Calculated properties

gaseous Si(SiH3)F, name: fluoro(silyl)silicon by binary-encounter-Bethe (BEB) theory on G0W0 levels//ωB97X-D3(BJ) (remark: not checked against measurements) => electron-impact ionization rate coefficient (Maxwellian electrons, kT = 2 eV) 4.3e-16 m³/s, electron-impact ionization rate coefficient (Maxwellian electrons, kT = 3 eV) 2.9e-15 m³/s, electron-impact ionization rate coefficient (Maxwellian electrons, kT = 5 eV) 1.6e-14 m³/s, electron-impact ionization rate coefficient (Maxwellian electrons, kT = 10 eV) 7.4e-14 m³/s
gaseous Pt(CO)2(OH2), name: aquadicarbonylplatinum by binary-encounter-Bethe (BEB) theory on G0W0 levels//ωB97X-D3(BJ) (remark: not checked against measurements) => electron-impact ionization rate coefficient (Maxwellian electrons, kT = 2 eV) 7.5e-16 m³/s, electron-impact ionization rate coefficient (Maxwellian electrons, kT = 3 eV) 4.8e-15 m³/s, electron-impact ionization rate coefficient (Maxwellian electrons, kT = 5 eV) 2.6e-14 m³/s, electron-impact ionization rate coefficient (Maxwellian electrons, kT = 10 eV) 1.2e-13 m³/s